{"compound": "La2ScPd3Al4", "space_group": "P-4m2, #115", "method": "DFT (r2SCAN)", "Drude plasma frequency [eV]": 3.60, "root mean square (RMS) electron velocity on the Fermi surface [×10⁵ m/s]": 3.63, "ρ0λ product [×10⁻¹⁶ Ω m²]": 15.2, "smallest principal plasma frequency [eV]": 1.70, "Drude plasma energy (maximum over directions) [eV]": 4.24, "ρλ along the most favorable axis [×10⁻¹⁶ Ω m²]": 11.0}
{"compound": "Pt2Sn5", "space_group": "R-3m, #166", "method": "DFT (r2SCAN)", "Drude plasma frequency [eV]": 4.98, "root mean square (RMS) electron velocity on the Fermi surface [×10⁵ m/s]": 7.94, "ρ0λ product [×10⁻¹⁶ Ω m²]": 16.4, "smallest principal plasma frequency [eV]": 4.80, "Drude plasma energy (maximum over directions) [eV]": 5.32, "ρλ along the most favorable axis [×10⁻¹⁶ Ω m²]": 14.9}
{"compound": "Cr3Fe4", "space_group": "I4/mmm, #139", "method": "DFT (r2SCAN)", "Drude plasma frequency [eV]": 3.16, "root mean square (RMS) electron velocity on the Fermi surface [×10⁵ m/s]": 2.07, "ρ0λ product [×10⁻¹⁶ Ω m²]": 12.3, "smallest principal plasma frequency [eV]": 0.33, "Drude plasma energy (maximum over directions) [eV]": 3.87, "ρλ along the most favorable axis [×10⁻¹⁶ Ω m²]": 8.24}
{"compound": "MgRuSi", "space_group": "P4/nmm, #129", "method": "DFT (r2SCAN)", "Drude plasma frequency [eV]": 3.34, "root mean square (RMS) electron velocity on the Fermi surface [×10⁵ m/s]": 4.19, "ρ0λ product [×10⁻¹⁶ Ω m²]": 20.9, "smallest principal plasma frequency [eV]": 2.00, "Drude plasma energy (maximum over directions) [eV]": 3.84, "ρλ along the most favorable axis [×10⁻¹⁶ Ω m²]": 16.4}